Calculated properties

1. AlAsIn2Sb2 (space group F222, orthorhombic): DFT (r2SCAN) longest center-to-vertex distance in the In coordination polyhedron 3.125 Å
2. InPd2Pt6 (space group Imm2, orthorhombic): DFT (r2SCAN) longest center-to-vertex distance in the In coordination polyhedron 2.837 Å
3. InPd2Pt3 (space group Fddd, orthorhombic): DFT (r2SCAN) longest center-to-vertex distance in the In coordination polyhedron 2.859 Å
4. In2Al2PAs3 (space group Cmm2), -3% biaxial strain in the (001) plane: hybrid DFT (HSE06) longest center-to-vertex distance in the In coordination polyhedron 2.592 Å, perpendicular strain ε⊥ along the (001) normal 3.007 %
5. AlGaInIr2PdTa3 (space group Pm, monoclinic), -1.5% axial strain in the [001] direction: DFT (r2SCAN) longest center-to-vertex distance in the In coordination polyhedron 3.019 Å, average Poisson strain 0.512 %
6. brownmillerite In2O5Sr2 (space group Ima2, orthorhombic), -1.6% biaxial strain parallel to (100): DFT (r2SCAN) longest center-to-vertex distance in the In coordination polyhedron 2.286 Å, perpendicular strain ε⊥ along the (100) normal 1.707 %
7. Hf3InO (space group Cmcm, orthorhombic), -3% biaxial strain parallel to (001): DFT (r2SCAN) longest center-to-vertex distance in the In coordination polyhedron 3.166 Å, perpendicular strain ε⊥ along the (001) normal 2.627 %
8. In4S4Si (space group Cc, monoclinic), +1% axial strain in the [010] direction: DFT (PBEsol) longest center-to-vertex distance in the In coordination polyhedron 3.646 Å, average Poisson strain -0.365 %
9. In2NZn (space group Cmcm, orthorhombic), -3% axial strain in the [100] direction: DFT (r2SCAN) longest center-to-vertex distance in the In coordination polyhedron 2.687 Å, average Poisson strain 0.788 %
10. InGaAl10N10As2 (space group P1), +1% uniaxial strain along [100]: DFT (r2SCAN) longest center-to-vertex distance in the In coordination polyhedron 2.230 Å, average Poisson strain -0.266 %
11. In3Pt7 (space group C2/m, monoclinic), -0.8% axial strain in the [010] direction: DFT (r2SCAN) longest center-to-vertex distance in the In coordination polyhedron 3.118 Å, average Poisson strain 0.328 %
12. BiIn (space group P-6m2, hexagonal), -1% axial strain in the [0001] direction: DFT (r2SCAN) (remark: doubtful) longest center-to-vertex distance in the In coordination polyhedron 3.539 Å
13. In2N6Sc3Y (space group Amm2, orthorhombic), -3.6% biaxial strain parallel to (001): DFT (r2SCAN) longest center-to-vertex distance in the In coordination polyhedron 2.634 Å, perpendicular strain ε⊥ along the (001) normal 3.808 %
14. LaPdInGa2 (space group Imm2), +1.5% biaxial strain in the (100) plane: DFT (r2SCAN) longest center-to-vertex distance in the In coordination polyhedron 2.783 Å, perpendicular strain ε⊥ along the (100) normal -1.221 %
15. InGaAl3Sb5 (space group Cm), +0.8% biaxial strain in the (001) plane: DFT (r2SCAN) longest center-to-vertex distance in the In coordination polyhedron 2.838 Å, perpendicular strain ε⊥ along the (001) normal -0.709 %
16. Ti5In (space group Cmmm), +1.5% uniaxial strain along [010]: DFT (r2SCAN) longest center-to-vertex distance in the In coordination polyhedron 3.012 Å